Q: What does LDA give for TiSe3 (space group P21/m)?
A: The DOS within ~0.2 eV of EF is 0.172 states/eV per atom.

Q: What does LAK give for VSi (space group P213)?
A: The DOS within ~0.2 eV of EF is 0.429 states/eV per atom.

Task: estimate the HSE06 result for CaCu₂Au₃ intermetallic (space group P6/mmm) (lattice parameters set to CaCu₂Zn₃ values).
Answer: DOS within ~0.2 eV of EF 0.241 states/eV per atom

Task: estimate the r2SCAN result for Nb3S3SeTe2 (space group Cm).
Answer: DOS within ~0.2 eV of EF 0.831 states/eV per atom

Task: estimate the optB86b-vdW result for Co₂Pt₂IrAl intermetallic (space group P4mm) (lattice parameters set to Co₂Pt₂NiAl values).
Answer: DOS within ~0.2 eV of EF 1.043 states/eV per atom, spin polarization near the Fermi level -38.67 % and max. atomic spin moment ms 1.789 μ_B

Task: estimate the LDA result for barium oxide (BaO₄) (space group P2/m).
Answer: DOS within ~0.2 eV of EF 0.648 states/eV per atom

Task: estimate the LDA result for niobium vanadium silicide (NbVSi) (space group P4/nmm).
Answer: DOS within ~0.2 eV of EF 0.541 states/eV per atom

Task: estimate the vdW-DF3-opt2 result for La₆Cu₃Ni intermetallic (space group Amm2) (-0.5% uniaxial deformation along [010]).
Answer: DOS within ~0.2 eV of EF 1.093 states/eV per atom

Task: estimate the HSE06 result for ZnPt2In (space group Cmcm).
Answer: DOS within ~0.2 eV of EF 0.197 states/eV per atom

Q: What does PBEsol give for MgCd2Zn (space group Fm-3m)?
A: The DOS within ~0.2 eV of EF is 0.317 states/eV per atom and the ⟨vF⟩ is 14.19 10⁵ m/s.

Task: estimate the HSE06+D3(BJ) result for Sn₃Se₄Te₂ (space group P3̄m1) (+1.6% uniaxial deformation along [112̄0]).
Answer: DOS within ~0.2 eV of EF 0.055 states/eV per atom, strain-induced change in total energy 1.504 meV/atom and applied uniaxial stress (σ > 0 for tension) 1.247 GPa

Q: What does HSE06 give for yttrium titanium gold germanide (YTiAu₂Ge₂) (space group P3m1) (lattice parameters set to YScAu₂Ge₂ values)?
A: The DOS within ~0.2 eV of EF is 0.218 states/eV per atom, the spin polarization near the Fermi level is 77.96 % and the max. atomic spin moment ms is 1.021 μ_B.

Task: estimate the PBEsol result for TiMoPd (space group P4/nmm).
Answer: DOS within ~0.2 eV of EF 0.650 states/eV per atom, G_VRH 83.61 GPa, isotropic Young's modulus in the Voigt–Reuss–Hill (VRH) scheme 220.1 GPa, c11 309.9 GPa, c12 154.6 GPa and c13 151.2 GPa

Task: estimate the r2SCAN+SOC result for rhodium copper telluride (RhCuTe₄) (space group P2/m) (under 8 GPa pressure).
Answer: DOS within ~0.2 eV of EF 0.418 states/eV per atom

Task: estimate the r2SCAN result for PdNi₂Zn intermetallic (space group P4/mmm).
Answer: DOS within ~0.2 eV of EF 0.672 states/eV per atom, spin polarization near the Fermi level -62.90 % and max. atomic spin moment ms 0.675 μ_B

Task: estimate the r2SCAN-L result for Rh₂CuPb intermetallic (space group Fm3̄m).
Answer: DOS within ~0.2 eV of EF 0.413 states/eV per atom and ⟨vF⟩ 4.953 10⁵ m/s

Q: What does r2SCAN+SOC give for hafnium scandium nitride (Hf₂ScN) (space group P6₃/mmc) (-1.2% uniaxial deformation along [112̄0])?
A: The DOS within ~0.2 eV of EF is 0.783 states/eV per atom.

Task: estimate the r2SCAN result for Ta₅Nb₃ intermetallic (space group P4/mmm).
Answer: DOS within ~0.2 eV of EF 1.342 states/eV per atom

Q: What does MS-PBEl give for PdNi₂Ga intermetallic (space group P4/mmm) (+1.6% biaxial strain in (110), no Poisson relaxation)?
A: The DOS within ~0.2 eV of EF is 0.520 states/eV per atom, the ⟨vF⟩ is 3.172 10⁵ m/s, the spin polarization near the Fermi level is -59.79 %, the max. atomic spin moment ms is 0.516 μ_B, the strain-induced change in total energy is 7.379 meV/atom and the mean in-plane stress σ∥ (positive = tensile) is 6.152 GPa.

Q: What does TPSS give for Ba₂Au intermetallic (space group Cmce)?
A: The DOS within ~0.2 eV of EF is 0.889 states/eV per atom.

Task: estimate the r2SCAN+SOC result for Au₂In intermetallic (space group Cmc2₁).
Answer: DOS within ~0.2 eV of EF 0.257 states/eV per atom

Q: What does SCAN+rVV10 give for yttrium aluminum oxide (Y₆Al₂O) (space group Fm3̄m) (remark: doubtful: the average over energy may be far from the value at the Fermi level itself, and can even change the other way)?
A: The DOS within ~0.2 eV of EF is 0.843 states/eV per atom.

Task: estimate the LDA result for SrPtZn₂ intermetallic (space group R3m).
Answer: DOS within ~0.2 eV of EF 0.476 states/eV per atom and ⟨vF⟩ 6.092 10⁵ m/s

Task: estimate the r2SCAN+SOC result for calcium zinc silicide (CaZnSi₃) (space group I4mm).
Answer: DOS within ~0.2 eV of EF 0.264 states/eV per atom